First-principles data

r2SCAN+rVV10 run on non-crystalline Te-Se-Sb (10 at.% Se and 5 at.% Sb, balance Te) (remark: a learned potential made the glass) finished: gravimetric density = 5.670 g/cm³, Young's modulus E = 19.0 GPa, average coordination number Z = 2.30, average bond distance = 2.818 Å, formation energy per atom (E_form) = 0.0991 eV atom⁻¹
r2SCAN with HSE06's shift run on non-crystalline tin gallium indium zinc oxide (Ga/(Sn+Ga+In+Zn) = 0.27, In/(Sn+Ga+In+Zn) = 0.27, Zn/(Sn+Ga+In+Zn) = 0.18) (remark: a learned potential made the glass) finished: refractive index at a wavelength of 633 nm = 2.045
r2SCAN with HSE06's shift run on non-crystalline Te-In-Ge (15 at.% In and 13 at.% Ge, balance Te) (remark: a learned potential made the glass; this method failed a lab check: Tauc gap, between like materials) finished: calculated Tauc bandgap E_g = 0.552 eV
r2SCAN meta-GGA run on non-crystalline aluminum silicon oxide (Si/(Al+Si) = 0.42) (remark: a learned potential made the glass) finished: dielectric constant κ (static) = 6.48
r2SCAN+rVV10 run on amorphous As40Ge30Se30 (remark: a learned potential made the glass) finished: gravimetric density = 4.689 g/cm³, Young's modulus E = 30.3 GPa, average coordination number Z = 3.00, average bond distance = 2.453 Å, formation energy per atom (E_form) = -0.0271 eV atom⁻¹
r2SCAN with HSE06's shift run on non-crystalline ITZO (In:Zn:Sn = 39:36:25) (remark: a learned potential made the glass) finished: refractive index at a wavelength of 633 nm = 2.126
r2SCAN+rVV10 run on amorphous Hf92Te8 oxide (remark: a learned potential made the glass) finished: gravimetric density = 9.141 g/cm³, Young's modulus E = 133 GPa, average number of nearest neighbors per cation = 6.34, average bond distance = 2.107 Å, formation energy per atom (E_form) = -3.51 eV atom⁻¹
r2SCAN meta-GGA run on non-crystalline As-Se-Ga (38 at.% Se and 14 at.% Ga, balance As) (remark: a learned potential made the glass) finished: dielectric constant κ (static) = 14.1
r2SCAN+rVV10 run on non-crystalline As-Se-S (35 at.% Se and 20 at.% S, balance As) (remark: a learned potential made the glass) finished: gravimetric density = 4.015 g/cm³, Young's modulus E = 16.0 GPa, average coordination number Z = 2.45, average bond distance = 2.387 Å, formation energy per atom (E_form) = -0.0374 eV atom⁻¹
r2SCAN meta-GGA run on non-crystalline zirconium zinc niobium tellurium oxide (Zr0.77Zn0.13Nb0.05Te0.05O1.895) (remark: a learned potential made the glass) finished: dielectric constant κ (static) = 24.9
HSE06 hybrid DFT run on non-crystalline Te-Se-As-Si (25.6 at.% Se, 18 at.% As and 11 at.% Si, balance Te) (remark: a learned potential made the glass) finished: calculated band gap E_g excluding band-tail states = 1.64 eV
r2SCAN with HSE06's shift run on non-crystalline Te-Si-Sb (31 at.% Si and 15 at.% Sb, balance Te) (remark: a learned potential made the glass; this method failed a lab check: Tauc gap, between like materials) finished: calculated Tauc bandgap E_g = 1.04 eV
r2SCAN meta-GGA run on non-crystalline SiAlON (31.7 at.% Si, 10.6 at.% Al, 14.4 at.% O and 43.3 at.% N) (remark: a learned potential made the glass) finished: dielectric constant κ (static) = 8.39
r2SCAN with HSE06's shift run on non-crystalline silicon aluminum calcium oxide (Al/(Si+Al+Ca) = 0.33, Ca/(Si+Al+Ca) = 0.13) (remark: a learned potential made the glass) finished: calculated Tauc bandgap E_g = 6.59 eV, refractive index at a wavelength of 633 nm = 1.537
r2SCAN with HSE06's shift run on non-crystalline Te-Se-Ge-Sb (27 at.% Se, 18 at.% Ge and 5 at.% Sb, balance Te) (remark: a learned potential made the glass) finished: refractive index at a wavelength of 1550 nm = 3.538
r2SCAN+rVV10 run on non-crystalline ZrHfON (19.4 at.% Zr, 16.6 at.% Hf, 48 at.% O and 16 at.% N) (remark: a learned potential made the glass) finished: gravimetric density = 7.429 g/cm³, Young's modulus E = 144 GPa, average number of nearest neighbors per cation = 6.15, average bond distance = 2.131 Å, formation energy per atom (E_form) = -3.15 eV atom⁻¹
r2SCAN meta-GGA run on non-crystalline silicon strontium phosphorus oxide (Sr/(Si+Sr+P) = 0.26, P/(Si+Sr+P) = 0.06) (remark: a learned potential made the glass) finished: dielectric constant κ (static) = 6.47
r2SCAN with HSE06's shift run on non-crystalline Se-Ge-Sb (27 at.% Ge and 22 at.% Sb, balance Se) (remark: a learned potential made the glass; this method failed a lab check: Tauc gap, between like materials) finished: calculated Tauc bandgap E_g = 0.982 eV
r2SCAN with HSE06's shift run on amorphous Ta79Si13Hf8 oxide (remark: a learned potential made the glass) finished: calculated Tauc bandgap E_g = 4.78 eV, refractive index at a wavelength of 633 nm = 1.976
r2SCAN with HSE06's shift run on non-crystalline hafnium zirconium magnesium aluminum oxide (Zr/(Hf+Zr+Mg+Al) = 0.24, Mg/(Hf+Zr+Mg+Al) = 0.23, Al/(Hf+Zr+Mg+Al) = 0.22) (remark: a learned potential made the glass) finished: calculated Tauc bandgap E_g = 5.49 eV, refractive index at a wavelength of 633 nm = 1.962
r2SCAN+rVV10 run on amorphous Al81Hf19 oxide (remark: a learned potential made the glass) finished: gravimetric density = 4.721 g/cm³, Young's modulus E = 162 GPa, average number of nearest neighbors per cation = 4.99, average bond distance = 1.885 Å, formation energy per atom (E_form) = -3.34 eV atom⁻¹
HSE06 hybrid DFT run on non-crystalline As-Se-Ge-S (36.5 at.% Se, 11.5 at.% Ge and 5 at.% S, balance As) (remark: a learned potential made the glass) finished: calculated band gap E_g excluding band-tail states = 1.97 eV
r2SCAN meta-GGA run on a-Zr-Ni-Cu (21 at.% Ni and 17 at.% Cu, balance Zr) (remark: a learned potential made the glass) finished: gravimetric density = 7.177 g/cm³, average coordination number Z = 12.3, average bond distance = 2.975 Å, formation energy per atom (E_form) = -0.134 eV atom⁻¹
r2SCAN+rVV10 run on non-crystalline As-S-Ge (36 at.% S and 28 at.% Ge, balance As) (remark: a learned potential made the glass) finished: gravimetric density = 3.867 g/cm³, Young's modulus E = 29.0 GPa, average coordination number Z = 2.90, average bond distance = 2.370 Å, formation energy per atom (E_form) = -0.0873 eV atom⁻¹